Computed values

At the HSE06 level, K2PdS2 [Immm] shows a calculated VBM–CBM gap of 2.24 eV. At the r2SCAN level, NaTlSe [F-43m] shows a calculated VBM–CBM gap of 1.30 eV. At the HSE06 level, Na7S2Cl3 [P3m1] shows a calculated VBM–CBM gap of 3.74 eV. At the DD-r²SCANH with spin-orbit coupling level, Cs2NaBP2 [C2/m] shows a calculated VBM–CBM gap of 3.16 eV.